Simulation summary

* Al3P2As (P63mc): PBEsol static refractive index n(0) averaged over directions 2.958